Computed values

## Sn4SSeTe2 in R-3m, at 6 GPa
PET-OMat-S (machine-learned potential) results
minimum optical phonon frequency ω_min at the Γ point (imaginary modes negative): 52.50 cm-1